[RPBE//rev-vdW-DF2] CH₃CH₂I* → CH₃CHI* + H* on Ir(111) already carrying 4.8 × 10¹⁴ I adatoms/cm², cell cross-section 1.03 nm^2 (remark: an adsorbed state may be short-lived): reverse barrier height, Eb,rev, from products at infinite separation on the surface = 0.75 eV
[RPBE//rev-vdW-DF2] step HI* → H* + I* on the Si-terminated TaSi₂(101̄2) surface with an I precoverage of 6.5 nm⁻², cell cross-section 1.53 nm^2 (remark: the surface itself rearranges; the barrier may be too high, as the path starts above the reactants' lowest state; the layer rearranges into a higher form than its reference, and a lower one may exist; the search may have missed a lower arrangement of the layer): reverse barrier height, Eb,rev, from products at infinite separation on the surface = 0.75 eV
[RPBE//rev-vdW-DF2] reaction SiH3CH3* → CH3* + SiH3* on Co/Si-terminated CoSi(100) precovered with 6.8 CH3 per nm², cell cross-section 1.17 nm^2 (remark: the layer rearranges into a higher form than its reference, and a lower one may exist): reverse barrier height, Eb,rev, from products at infinite separation on the surface = 0.93 eV, ETS relative to the gas-phase reactant = 2.34 eV
[optB88-vdW//rev-vdW-DF2] the reaction N2O* → NO* + N* on Mo(110) precovered with 8.9 Cl per nm², 1.12 nm² cell (remark: the same calculation in rev-vdW-DF2 missed its lab check on clean surfaces' barriers; the layer rearranges into a higher form than its reference, and a lower one may exist): reverse barrier height, Eb,rev, from products at infinite separation on the surface = 1.97 eV, ETS relative to the gas-phase reactant = -0.58 eV
[RPBE//rev-vdW-DF2] surface reaction SiH₃CH₃* → SiH₂CH₃* + H* over NiSi(111) (Ni/Si termination) at an iPr-amd coverage of 1.3 per nm², 1.54 nm² cell, iPr-amd: N,N'-diisopropylacetamidinate (remark: only an estimate, as no saddle converged): reverse barrier height, Eb,rev, from products at infinite separation on the surface = 1.47 eV, ETS relative to the gas-phase reactant = 1.09 eV
[r²SCAN+rVV10//rev-vdW-DF2] the reaction Si2H6* + F* → SiH3SiH2* + HF* on Ru/Si-terminated CsCl-type RuSi(110) precovered with 12.3 F per nm², 0.97 nm² cell (remark: the same calculation in rev-vdW-DF2 missed its lab check on clean surfaces' barriers; the surface itself rearranges; the layer rearranges into a lower form than its reference; a pose with a barely broken bond is lower; an adsorbate has partly split; an adsorbed state may be short-lived; the layer has a lower arrangement that the search missed; may include a further rebuilding of the surface; only an estimate, as no saddle converged): reverse barrier height, Eb,rev, from products at infinite separation on the surface = 1.73 eV
[RPBE//rev-vdW-DF2] elementary step WCl₆(ads) + Si(ads) → WCl₅(ads) + SiCl(ads) on Si-terminated tetragonal WSi₂(112) at a precoverage of 14.5 Si nm⁻², cell cross-section 1.24 nm^2 (remark: the surface itself rearranges; the layer rearranges into a lower form than its reference; the search may have missed a lower arrangement of the layer): reverse barrier height, Eb,rev, from products at infinite separation on the surface = 2.09 eV
[r²SCAN+rVV10//rev-vdW-DF2] the reaction SiH3CH3* → SiH2CH3* + H* on Si-terminated C54-TiSi2(111) precovered with 5.9 I per nm², 1.36 nm² cell (remark: the same calculation in rev-vdW-DF2 missed its lab check on clean surfaces' barriers; the surface itself rearranges; the layer has a lower arrangement that the search missed; the layer rearranges into a higher form than its reference, and a lower one may exist): reverse barrier height, Eb,rev, from products at infinite separation on the surface = 0.83 eV